DFT results

Crystal & Symmetry & Case & Theory & Mobility of electrons from a full-matrix-element calculation [cm²/Vs] \\
\hline
kotoite-type cadmium orthoborate & - & carriers: electrons & full matrix elements in PBEsol, on HSE06's bands & 75 \\
WMoSe$_{4}$ & Pm & carriers: electrons & full matrix elements in PBEsol, on HSE06's bands & 820 \\